Simulation summary

r2SCAN+rVV10 with HSE06 band edges gives P on S's site in GaS (space group P-6m2) (site 2i at 2/3 1/3 0.15, in the growth that favours it most) an energy of formation for net charge 0 with the electron chemical potential at the VBM of 1.50 eV and an energy of formation for net charge -1 with the electron chemical potential at the VBM of 2.03 eV.

r2SCAN with HSE06 band edges predicts that an oxygen-site vacancy in Ba2ZnSi2O7 (space group C2/c, monoclinic) (at (0.2, 0.16, 0.76), Wyckoff 8f, defect E_form minimized over allowed chemical potentials) (remark: further charges may be stable) has an E_form (EF at midgap) of 1.83 eV.

r²SCAN gives a small electron polaron in AuGeAs (space group C2, monoclinic) (remark: no self-trapped carrier was found) a self-trapping energy of 0.00 eV.

r2SCAN+rVV10 predicts that LaPuO2I2 (space group P4mm, tetragonal) has a layer thickness d (between outermost atomic centres) of 6.15 angstrom, a relaxation strain of the exfoliated layer of -0.2 %, a d_interlayer (bulk) of 9.18 angstrom and a nearest atom-pair distance across the interlayer gap of 4.22 angstrom.